Calculated properties

Calculations on carbon diselenide (space group Cmce) with r²SCAN+rVV10 (remark: doubtful) yield an effective mass of electrons of 1.60 m_e.
With BLYP, we obtain for Ba2ScO4 (space group I4/mmm) a DOS within ~0.2 eV of EF of 1.186 states/eV per atom.